DFT results

PBEsol gives PbSn₅Se₂S₄ (C2) (remark: doubtful: the cell and its end members may not have kept one structure) an E_mix (ref. PbSn₅Se₆ and PbSn₅S₆, both C2/m) of 5.767 meV/atom.